DFT results

At the DFT (r2SCAN) level, interstitial H at the coincidence interface of Si-terminated NiSi2(111) with O-terminated α-quartz SiO2(0001) (A = 0.88 nm² per solute, coincidence lattice of 7:4 surface meshes, azimuthal rotation 19.1°, SiO2 strained by 2.4% and 2.4%) (remark: not checked against measurements; an idealized interface, with no sites tried inside the SiO2; the partner has distorted) shows an E_seg,min (bulk interstitial reference in NiSi2, negative = bound) of -2.06 eV.